Calculated properties

According to r2SCAN+rVV10, Ba3AgBi6Se13 (space group P21/m) has an E_form of -0.94 eV atom⁻¹.
According to r2SCAN+rVV10, Pt3IrTe8 (space group C2/m) has an ε2 at 3 eV excluding the intraband (Drude) term of 13 and an ε2 at 5 eV excluding the intraband (Drude) term of 6.8.
According to r2SCAN+rVV10, PdZr6Cl15 (space group Im-3m) has a Drude plasma frequency of 1.20 eV, a root-mean-square Fermi velocity of 1.68 ×10⁵ m/s and a product of resistivity and mean free path of 59.8 ×10⁻¹⁶ Ω m².
According to DFT (r2SCAN), KRu(SO4)2 (space group C2/m) has a valence-band separation Ev1 − Ev2 within the VBM spin channel of 0.29 eV.
At the DFT (r2SCAN) level, BaAgIn2Ga (space group I4mm) shows an electric field gradient (EFG) Vzz at barium nuclei of 4.92 ×10²¹ V/m², an EFG asymmetry parameter η at the Ba site of 0.00, a Ba quadrupolar coupling constant CQ (absolute value) of 28.1 MHz, a Ba NQR frequency ν_NQR (highest line) of 14.0 MHz, an electric field gradient (EFG) Vzz at silver nuclei of -4.10 ×10²¹ V/m² and an EFG asymmetry parameter η at the Ag site of 0.00.
At the r2SCAN+rVV10 level, LiPuH2Cl8 (space group P-1) shows a mean atomic volume of 23.2 A^3/atom.
According to DFT (r2SCAN), ScHf2Fe4Si4 (space group C2/m) has an avg. Bader vol. (Sc) of 11.1 Å3, an avg. Bader vol. (Hf) of 13.2 Å3, an avg. Bader vol. (Fe) of 13.2 Å3 and an avg. Bader vol. (Si) of 17.5 Å3.
At the hybrid DFT (HSE06) level, Ag2PbCl4 (space group C2/m) shows a calculated Eg (direct) of 4.05 eV, a calculated energy gap including spin-orbit interaction of 3.60 eV and a calculated spin-orbit-corrected direct band-gap energy of 3.76 eV.
At the DFT (r2SCAN) level, CaCuPuSe3 (space group Cmcm) shows a saturation magnetization of 0.40 T.
At the DFT (r2SCAN) level, Ba3Ag2Zn3 (space group Cmcm) shows a real permittivity ε′ at 633 nm of -10 and an imaginary part of the dielectric constant at a wavelength of 633 nm of 9.6.
According to DFT (r2SCAN), La2Au4GaSi3 (space group P-4m2) has a stiffness matrix element C11 of 169 GPa, a stiffness matrix element C12 of 66.7 GPa, a stiffness matrix element C13 of 97.3 GPa, a stiffness matrix element C33 of 151 GPa, a stiffness matrix element C44 of 59.0 GPa and a stiffness matrix element C66 of 44.4 GPa.
At the DFT (r2SCAN) level, Ca3Ag8In (space group R3m) shows a reflectivity for light of wavelength 450 nm of 60 %, a reflectivity for light of wavelength 550 nm of 70 %, a reflectivity for light of wavelength 633 nm of 75 % and a reflectivity for light of wavelength 650 nm of 76 %.
According to DFT (r2SCAN), Ti3TaGa2C2 (space group P3m1) has an E_form of -0.81 eV atom⁻¹.
According to r2SCAN+U, CuOsF6 (space group P-31c) has an occupation n_3d per Cu atom of 9.7, an occupied Cu 3d band centre relative to the VBM of -1.09 eV, an occupation n_5d per Os atom of 5.1, an occupied Os 5d band centre relative to the VBM of -5.29 eV, an occupation n_2p per F atom of 5.5 and an occupied F 2p band centre relative to the VBM of -5.72 eV.
According to r2SCAN+U, YW4O12 (space group Fmmm) has an avg. Bader vol. (Y) of 11.7 Å3, an avg. Bader vol. (W) of 9.4 Å3 and an avg. Bader vol. (O) of 13.9 Å3.
At the DFT (r2SCAN) level, Rh4Cu15Au (space group P4/mmm) shows an avg. Bader vol. (Rh) of 15.6 Å3, an avg. Bader vol. (Cu) of 11.1 Å3 and an avg. Bader vol. (Au) of 17.8 Å3.
At the DFT (r2SCAN) level, MnNi2Cu (space group P4/mmm) shows a real permittivity ε′ at 633 nm of -7.0 and an imaginary part of the dielectric constant at a wavelength of 633 nm of 31.
At the DFT (r2SCAN) level, HoPdSn (space group Pnma) shows a color coordinate L* of 72, a CIE a* of 4, a b* value of 8 and a C* value in CIELAB color space of 8.
According to r2SCAN+rVV10, Au2InAlTe4 (space group I-4) has an E_form of -0.27 eV atom⁻¹.
At the hybrid DFT (HSE06) level, NbWSe4 (space group P-6m2) shows a calculated band gap Eg of 0.00 eV.
At the DFT (r2SCAN) level, CaMg6Zn2 (space group P4/mmm) shows a minimum Zn–Zn interatomic distance of 2.45 angstrom, a closest Mg–Zn contact distance of 2.78 angstrom, a minimum Mg–Mg interatomic distance of 3.11 angstrom and a closest Ca–Zn contact distance of 3.35 angstrom.
According to DFT (r2SCAN), Nb2RhPt (space group P4/mmm) has a mean atomic volume of 15.9 A^3/atom.
At the r2SCAN+rVV10 level, Gd6IrI10 (space group P-1) shows a magnitude of the spin contribution to the gadolinium magnetic moment in the presence of SOC of 7.03 μ_B.
According to DFT (r2SCAN), MgNbNi4 (space group F-43m) has an absorption cross section per particle volume (C_abs/V) for a small sphere immersed in water, 400 to 700 nm of 12 μm²/μm³ and an absorption cross section per particle volume (C_abs/V) for a small sphere immersed in water, 700 to 1350 nm of 4.1 μm²/μm³.
According to DFT (r2SCAN), La2ZrIr4Ga3 (space group P-4m2) has an E_form of -0.85 eV atom⁻¹.
According to r2SCAN shifted to the HSE06 gap+SOC, IrSCl (space group P3m1) has an ordinary-ray index of refraction at a wavelength of 589 nm of 3.41 and a refractive index nc at 589 nm of 2.66.
According to r2SCAN+U+rVV10, RbCoMnCl6 (space group P1) has a me* of 10.00 m_0.
At the DFT (r2SCAN) level, AgHg2PdF8 (space group P2/m) shows an electron density-of-states effective mass of 4.7 m_0, a 300 K effective density of conduction-band states NC of 2.6e+20 cm^-3, an energy separation to the next conduction band of the same spin of 0.15 eV, an effective mass (holes) of 4.2 m_0, a density of states effective mass of holes of 6.5 m_0 and an effective density of states in the valence band at 300 K of 4.2e+20 cm^-3.
At the r2SCAN+rVV10 level, Y3GeTe2 (space group Immm) shows a stiffness matrix element C44 of 31.0 GPa, a stiffness matrix element C55 of 66.8 GPa and a stiffness matrix element C66 of 30.0 GPa.
At the DFT (r2SCAN) level, Cs3RbAg2F9 (space group P-3m1) shows an occupation n_5p per Cs atom of 5.9, an occupied Cs 5p band centre relative to the VBM of -6.33 eV, an occupation n_4p per Rb atom of 5.9, an occupied Rb 4p band centre relative to the VBM of -8.47 eV, an occupation n_4d per Ag atom of 9.1 and an occupied Ag 4d band centre relative to the VBM of -3.37 eV.
According to r2SCAN shifted to the HSE06 gap, Sr2NH (space group R-3m) has an ordinary-ray index of refraction at a wavelength of 589 nm of 2.35 and a refractive index nc at 589 nm of 2.44.
At the DFT (r2SCAN) level, SrAu4In2Al (space group R-3m) shows an absorption cross section per particle volume (C_abs/V) for a small sphere immersed in water, 400 to 700 nm of 12 μm²/μm³ and an absorption cross section per particle volume (C_abs/V) for a small sphere immersed in water, 700 to 1350 nm of 3.4 μm²/μm³.